When an M-phase (P21/c) HfO2 (100) film with 6 layers of metal ions and vacuum on both sides (27 Å² surface cell, 2 O swapped for NH on each of the top and bottom faces) is calculated with r2SCAN+rVV10 (remark: not checked against measurements), the surface energy (mean of both faces, relative to the crystal and free NH3 and H2O at 0 K) is 3.2 J/m², the energy relative to the bulk monoclinic (P21/c) phase and free NH3 and H2O at 0 K is 900.1 meV per cation and the energy change from the bare film (per O replaced by NH, taking up NH3 and giving off H2O, negative if favorable) is 0.831 eV.
When an M-phase (P21/c) Hf0.5Zr0.5O2 (100) film with 6 layers of metal ions and vacuum on both sides (Hf and Zr occupying alternate planes, +1.5% equibiaxial strain, adsorbate-free) is calculated with HSE06 on r2SCAN+rVV10 geometries (remark: not checked against measurements), the surface energy (mean of both faces, relative to the equally strained crystal) is 1.7 J/m², the energy relative to the bulk monoclinic (P21/c) phase without strain is 508.1 meV per cation, the energy of the equally strained crystal that it was cut from relative to the bulk monoclinic (P21/c) phase without strain is 19.8 meV per cation and the magnitude of the difference between its faces' vacuum levels is 0.00 eV.
When an unsupported 8-cation-layer (101) slab cleaved from ferroelectric o-ZrO2 (Pca21) (polar c axis, 1 O replaced by N on the positive surface and as many H⁺ adsorbed on the negative surface per 37 Å² cell) is calculated with r2SCAN+rVV10 (remark: not checked against measurements), the surface energy (mean of both faces, relative to the crystal and free NH3 and H2O at 0 K) is 2.1 J/m², the energy relative to the bulk monoclinic (P21/c) phase and free NH3 and H2O at 0 K is 656.8 meV per cation, the energy of the crystal that it was cut from relative to the bulk monoclinic (P21/c) phase is 34.8 meV per cation and the energy change from the bare film (per pair of charges put on the faces, taking up NH3 and giving off H2O, negative if favorable) is 0.032 eV.